DFT results

Zr3Co3Ge2Si in P-6 | PBEsol | density of states within about 0.2 eV of the Fermi level 0.707 states/eV per atom | spin polarisation near the Fermi level 5.50 % | largest spin moment on one atom 0.204 μB
rhombohedral CoTi in R-3m, rhombohedral | r²SCAN+rVV10 | density of states within about 0.2 eV of the Fermi level 0.947 states/eV per atom | mean Fermi velocity 3.925 10⁵ m/s
CaCuTiO4 in I4mm | PBE (remark: doubtful) | density of states within about 0.2 eV of the Fermi level 0.087 states/eV per atom
orthorhombic Ni2AgCuAl2 in Amm2, orthorhombic, ε_biax = +3.6% in the (001) plane | TPSS | density of states within about 0.2 eV of the Fermi level 0.412 states/eV per atom
monoclinic PdPtSi2 in P21/m, monoclinic | WC | density of states within about 0.2 eV of the Fermi level 0.266 states/eV per atom
rock-salt VC in Fm-3m, cubic, using the VN cell parameters | RPBE | density of states within about 0.2 eV of the Fermi level 0.558 states/eV per atom | mean Fermi velocity 4.710 10⁵ m/s
Ag7Cd in Cmmm, +2% biaxial strain in the (010) plane, other dimensions held | PBEsol | density of states within about 0.2 eV of the Fermi level 0.272 states/eV per atom | mean in-plane stress, positive in tension 4.339 GPa
CoNiGeSi in P4mm | LDA (remark: doubtful) | density of states within about 0.2 eV of the Fermi level 0.469 states/eV per atom
WMoN2 in P-3m1, +2% biaxial strain in the (11-20) plane | revPBE | density of states within about 0.2 eV of the Fermi level 0.469 states/eV per atom | mean Fermi velocity 7.020 10⁵ m/s
PdTaNbSe6, 2D slab, strained +2.4% along both in-plane axes | LDA | density of states within about 0.2 eV of the Fermi level 0.185 states/eV per atom | energy relative to the unstrained cell 10.84 meV/atom | mean in-plane stress, positive in tension 2.090 N/m
monoclinic ordered NiGe0.5Si0.5 in P21/m, monoclinic, ε_biax = +0.8% in the (100) plane | RPBE | density of states within about 0.2 eV of the Fermi level 0.344 states/eV per atom | mean in-plane stress, positive in tension 1.400 GPa
orthorhombic Ti2CdPb in Pmmm, orthorhombic, ε_biax = -1.5% in the (001) plane | WC | density of states within about 0.2 eV of the Fermi level 0.829 states/eV per atom | mean Fermi velocity 3.073 10⁵ m/s | energy relative to the unstrained cell 5.540 meV/atom | mean in-plane stress, positive in tension -3.079 GPa